We ran DFT (r2SCAN) on InS2Y [R3m, rhombohedral] and found that its elastic constant C44 is 11.66 GPa, its Hill-averaged Poisson ratio is 0.285, its isotropic aggregate V_P is 3.833 km/s, its polycrystalline shear wave velocity is 2.102 km/s and its Debye temperature from elastic wave velocities is 235.4 K.